When Li diffusing interstitially in cubic titanium nitride [Fm3̄m] is calculated with optB86b-vdW on r2SCAN geometries (remark: not checked against measurements), the migration barrier (in all three dimensions) is 1.63 eV and the solution energy at the highest saddle (against bulk Li) is 5.64 eV. When the gas-phase reaction Si(CH3)3(N(C(CH3)(NCH(CH3)2))(CH(CH3)2)) → Si(CH3)3(N(C(CH3)(NH))(CH(CH3)2)) + CH3CHCH2 is calculated with PBE0-D3(BJ), the magnitude of the transition state's imaginary frequency is 778 cm-1, the C-H distance in the transition state (breaking bond) is 1.777 Å, the C-N distance in the transition state (breaking bond) is 1.525 Å and the N-H distance in the transition state (forming bond) is 1.108 Å. We ran GGA-PBEsol on nonpolar layered hexagonal AlN in which the layers are held flat and scandium substitutes for 50% of the cations by filling neighboring basal layers in sequence (variable-cell relaxation to zero stress, Al₂₄Sc₂₄N₄₈ supercell) and found that its lattice constant a is 3.552 Å and its lattice constant c is 4.231 Å. We ran transition-state theory on HSE06-D3(BJ)//r2SCAN+rVV10 on the reaction CH3* + H* → CH4(g) (recombinative desorption) at the two atoms of one dimer (In-CH3 and P-H) on otherwise clean InP(001) with the (2×4) mixed-dimer reconstruction (cell cross-section 2.77 nm² parallel to the surface) (remark: r2SCAN+rVV10 missed its lab check on barriers) and found that its log10 of the rate constant of crossing the barrier in s⁻¹ (400 °C) is 1.1, its log10 of the rate constant of crossing the barrier in s⁻¹ (550 °C) is 3.2 and its log10 of the rate constant of crossing the barrier in s⁻¹ (700 °C) is 4.7. When the gas-phase reaction Zr(N(CH3)2)4 + SiH(NH2)3 → ZrH(N(CH3)2)3 + Si(NH2)3(N(CH3)2) (second reactant: a molecular model of a hydride on nitride; surface modeled: silicon nitride) is calculated with ωB97X-D3(BJ), the Zr-H distance (new bond in the first product) is 1.90 Å, the Zr-H Mayer bond order (new bond in the first product) is 0.96, the Hirshfeld charge on the Zr in the first product is 0.57 e, the Si-N distance (new bond in the second product) is 1.72 Å, the Si-N Mayer bond order (new bond in the second product) is 1.11 and the Hirshfeld charge on the Si in the second product is 0.47 e. We ran HSE06 hybrid DFT on the N–N complex (N_O–N_O) in α-aluminum oxide [R3̄c] (charge +1, spin 1/2, about C1 symmetry, nucleus: Al with 5 O at 1.84 to 1.98 Å and 1 N at 2.00 Å, 2.83 Å from the atom with the most spin) (remark: the isotropic part lacks core polarization) and found that its isotropic ²⁷Al hyperfine coupling a is 64.6 MHz and its axial ²⁷Al hyperfine coupling b (A∥ = a + 2b) is 6.61 MHz. When the reaction H(surface) + 1/2 I2(g) → I(surface) + 1/2 H2(g) on Si₀.₅Ge₀.₅(100)-2×1 with one H per dimer atom, post-replacement of 3.3 H/nm² with I (simulation cell with a 1.23 nm² cross-section parallel to the surface) is calculated with RPBE//r2SCAN+rVV10 (remark: r2SCAN+rVV10 missed its lab check on metals; one random arrangement of the alloy), the mean reaction energy (from zero up to this coverage) is -0.76 eV. When an interstitial vanadium atom in c-silicon (spin-3/2 center with charge +2 and near-Td symmetry) is calculated with HSE06 hybrid DFT, the net spin on all the Si atoms is 0.60 electrons and the net spin on all the V atoms is 2.40 electrons. When V_O–F complex near the a-Al₂O₃/a-InGaZnO₄ interface (1.6 Å into the a-InGaZnO₄ from interface 2) is calculated with HSE06 hybrid DFT (remark: one site in one model; includes a wider rearrangement of the stack; not checked against measurements), the binding energy (positive if bound) relative to a free F atom (charge +1 before and after) is 5.56 eV. We ran DLPNO-CCSD(T)/CBS//B3LYP-D4 plus ωB97M-V/SMD solvation with no outer waters on the addition of neutral C₂H₂O₄ to [VO(OH)₃] yielding [VO(C₂O₄)(OH)(H₂O)₂] in aqueous medium (ligand, in any protonation state: oxalate) (remark: not checked against measurements, and ωB97M-V/SMD's mean absolute error on binding constants is 8.1 log units; a large T1 diagnostic) and found that its log10 of the equilibrium constant at 25 °C is 3.3. When hexagonal aluminum nitride [P6₃mc] (wurtzite phase, under uniaxial tensile stress in the [101̄0] direction) is calculated with r2SCAN meta-GGA (remark: on a coarse k-mesh that may miss the band edges), the band gap (at r2SCAN's highest stress) is 3.34 eV. We ran a collision-limit estimate on PBE0-D3(BJ) with Lindemann falloff on the gas-phase reaction MoO2 → MoO + O (remark: not checked against measurements) and found that its log10 of an upper bound on the rate constant in s⁻¹ (300 °C, in 100 Pa of N2) is -44.8.